DFT results

1. ScSbSe3 (R3m): rev-vdW-DF2 elastic constant C13 17.81 GPa, elastic constant C33 51.48 GPa, elastic constant C44 18.94 GPa, Poisson's ratio (Hill average) 0.243
2. Ti5Cr3N8 (P4mm): DFT-r2SCAN elastic constant C13 127.7 GPa, elastic constant C33 602.1 GPa, elastic constant C44 166.8 GPa, largest spin moment on one atom 2.498 μB, Poisson's ratio (Hill average) 0.220
3. BaAl2S4 (P4/nbm): DFT-PBEsol elastic constant C13 17.95 GPa, elastic constant C33 105.1 GPa, elastic constant C44 18.14 GPa, Poisson's ratio (Hill average) 0.264, longitudinal speed of sound in a polycrystal 4.512 km/s, transverse speed of sound in a polycrystal 2.556 km/s
4. CaMgY2 (P4/mmm): DFT-PBEsol elastic constant C13 23.19 GPa, elastic constant C33 43.70 GPa, elastic constant C44 26.02 GPa, Poisson's ratio (Hill average) 0.234, longitudinal speed of sound in a polycrystal 4.330 km/s, transverse speed of sound in a polycrystal 2.550 km/s
5. BaMgAu2 (R-3m): DFT-PBEsol elastic constant C13 28.49 GPa, elastic constant C33 63.96 GPa, elastic constant C44 18.86 GPa, Poisson's ratio (Hill average) 0.300, longitudinal speed of sound in a polycrystal 2.965 km/s, transverse speed of sound in a polycrystal 1.585 km/s
6. Pd3V2S8 (P-3m1): rVV10 elastic constant C13 15.05 GPa, elastic constant C33 23.76 GPa, elastic constant C44 10.73 GPa, Poisson's ratio (Hill average) 0.312
7. Pt2PdNi3 (P3m1): DFT-PBEsol elastic constant C13 151.3 GPa, elastic constant C33 378.6 GPa, elastic constant C44 78.55 GPa, largest spin moment on one atom 0.820 μB, Poisson's ratio (Hill average) 0.324, longitudinal speed of sound in a polycrystal 5.033 km/s
8. MoGaO4 (I41md): DFT-PBEsol elastic constant C13 164.1 GPa, elastic constant C33 412.2 GPa, elastic constant C44 100.4 GPa, largest spin moment on one atom 0.518 μB, Poisson's ratio (Hill average) 0.325, longitudinal speed of sound in a polycrystal 7.462 km/s
9. FeIr8 (I4/mmm): DFT-PBEsol elastic constant C13 237.0 GPa, elastic constant C33 589.3 GPa, elastic constant C44 268.4 GPa, largest spin moment on one atom 2.059 μB, Poisson's ratio (Hill average) 0.236, longitudinal speed of sound in a polycrystal 5.542 km/s
10. Ir2CoNi (I4/mmm): DFT-PBEsol elastic constant C13 228.7 GPa, elastic constant C33 402.1 GPa, elastic constant C44 216.7 GPa, largest spin moment on one atom 0.713 μB, Poisson's ratio (Hill average) 0.271
11. RbKAg2Te2 (P-3m1): DFT-PBEsol elastic constant C13 10.95 GPa, elastic constant C33 25.04 GPa, elastic constant C44 11.68 GPa, Poisson's ratio (Hill average) 0.256, longitudinal speed of sound in a polycrystal 3.060 km/s, transverse speed of sound in a polycrystal 1.753 km/s
12. MnFeAl4 (P4/mmm): DFT-PBEsol elastic constant C13 108.1 GPa, elastic constant C33 215.9 GPa, elastic constant C44 165.3 GPa, largest spin moment on one atom 1.081 μB, Poisson's ratio (Hill average) 0.224, longitudinal speed of sound in a polycrystal 7.808 km/s
13. BaYPt2 (P4/mmm): DFT-PBEsol elastic constant C13 51.63 GPa, elastic constant C33 140.2 GPa, elastic constant C44 21.86 GPa, Poisson's ratio (Hill average) 0.335, longitudinal speed of sound in a polycrystal 3.245 km/s, transverse speed of sound in a polycrystal 1.615 km/s
14. NaLiBe2P2 (P-3m1): DFT-r2SCAN elastic constant C13 11.41 GPa, elastic constant C33 61.40 GPa, elastic constant C44 24.10 GPa, Poisson's ratio (Hill average) 0.188, longitudinal speed of sound in a polycrystal 7.678 km/s, transverse speed of sound in a polycrystal 4.758 km/s
15. Be2Zn3SSe4 (I-4m2): DFT-PBEsol elastic constant C13 57.27 GPa, elastic constant C33 108.8 GPa, elastic constant C44 46.52 GPa, Poisson's ratio (Hill average) 0.286, longitudinal speed of sound in a polycrystal 5.044 km/s, transverse speed of sound in a polycrystal 2.760 km/s
16. PdNi4 (I4/mmm): DFT-r2SCAN elastic constant C13 169.8 GPa, elastic constant C33 266.6 GPa, elastic constant C44 125.9 GPa, largest spin moment on one atom 0.829 μB, Poisson's ratio (Hill average) 0.310, longitudinal speed of sound in a polycrystal 5.762 km/s
17. Pb2TaRuO6 (R-3): DFT-PBEsol elastic constant C13 162.1 GPa, elastic constant C33 243.1 GPa, elastic constant C44 69.16 GPa, largest spin moment on one atom 0.637 μB, Poisson's ratio (Hill average) 0.387, longitudinal speed of sound in a polycrystal 5.007 km/s
18. Au2BrI (P42cm): rVV10 elastic constant C13 17.76 GPa, elastic constant C33 28.30 GPa, elastic constant C44 8.53 GPa, Poisson's ratio (Hill average) 0.348
19. V2MoPd (P4/mmm): DFT-PBEsol elastic constant C13 158.8 GPa, elastic constant C33 320.3 GPa, elastic constant C44 73.60 GPa, Poisson's ratio (Hill average) 0.351, longitudinal speed of sound in a polycrystal 5.925 km/s, transverse speed of sound in a polycrystal 2.842 km/s
20. MgPb2S3 (P-3m1): DFT-PBEsol elastic constant C13 49.47 GPa, elastic constant C33 104.6 GPa, elastic constant C44 45.63 GPa, Poisson's ratio (Hill average) 0.285, longitudinal speed of sound in a polycrystal 4.101 km/s, transverse speed of sound in a polycrystal 2.249 km/s
21. YSc2In2N5 (I4/mmm): DFT-PBEsol elastic constant C13 112.4 GPa, elastic constant C33 322.0 GPa, elastic constant C44 122.4 GPa, Poisson's ratio (Hill average) 0.232, longitudinal speed of sound in a polycrystal 7.330 km/s, transverse speed of sound in a polycrystal 4.328 km/s
22. mu-Nb7Fe6: DFT-PBEsol elastic constant C13 154.4 GPa, elastic constant C33 262.5 GPa, elastic constant C44 62.25 GPa, largest spin moment on one atom 1.159 μB, Poisson's ratio (Hill average) 0.344, longitudinal speed of sound in a polycrystal 5.880 km/s
23. Fe5Al2 (R-3m): DFT-PBEsol elastic constant C13 81.65 GPa, elastic constant C33 384.6 GPa, elastic constant C44 73.23 GPa, largest spin moment on one atom 2.354 μB, Poisson's ratio (Hill average) 0.301, longitudinal speed of sound in a polycrystal 6.514 km/s
24. Ac2S2Te (P-3m1): DFT-PBEsol elastic constant C13 39.09 GPa, elastic constant C33 68.52 GPa, elastic constant C44 32.84 GPa, Poisson's ratio (Hill average) 0.312, longitudinal speed of sound in a polycrystal 3.575 km/s, transverse speed of sound in a polycrystal 1.869 km/s
25. Cs2IrCl4Br2 (I4/mmm): DFT-PBEsol elastic constant C13 8.74 GPa, elastic constant C33 14.93 GPa, elastic constant C44 7.49 GPa, largest spin moment on one atom 0.531 μB, Poisson's ratio (Hill average) 0.283, longitudinal speed of sound in a polycrystal 2.059 km/s
26. BaZn2Al (R-3m): DFT-PBEsol elastic constant C13 21.17 GPa, elastic constant C33 70.89 GPa, elastic constant C44 15.47 GPa, Poisson's ratio (Hill average) 0.289, longitudinal speed of sound in a polycrystal 3.817 km/s, transverse speed of sound in a polycrystal 2.080 km/s
27. Sc5CoAg4 (P4/mmm): DFT-PBEsol elastic constant C13 86.73 GPa, elastic constant C33 118.9 GPa, elastic constant C44 47.24 GPa, largest spin moment on one atom 0.742 μB, Poisson's ratio (Hill average) 0.342, longitudinal speed of sound in a polycrystal 4.681 km/s
28. Ca2HgI4 (R-3m): DFT (LDA) elastic constant C13 9.58 GPa, elastic constant C33 21.28 GPa, elastic constant C44 7.58 GPa, Poisson's ratio (Hill average) 0.270
29. Cu2MoSe4 (I-42m): rVV10 elastic constant C13 14.56 GPa, elastic constant C33 33.40 GPa, elastic constant C44 11.30 GPa, Poisson's ratio (Hill average) 0.254
30. Fe4Co3Ni9 (P-4m2): DFT-PBEsol elastic constant C13 184.7 GPa, elastic constant C33 314.9 GPa, elastic constant C44 162.7 GPa, largest spin moment on one atom 2.863 μB, Poisson's ratio (Hill average) 0.288
31. GaNbO4 (I41md): DFT-PBEsol elastic constant C13 156.4 GPa, elastic constant C33 393.0 GPa, elastic constant C44 73.59 GPa, Poisson's ratio (Hill average) 0.322, longitudinal speed of sound in a polycrystal 7.523 km/s, transverse speed of sound in a polycrystal 3.858 km/s
32. FeCo2Ni2 (R-3m): DFT-PBEsol elastic constant C13 116.6 GPa, elastic constant C33 451.5 GPa, elastic constant C44 91.48 GPa, largest spin moment on one atom 2.381 μB, Poisson's ratio (Hill average) 0.289, longitudinal speed of sound in a polycrystal 6.326 km/s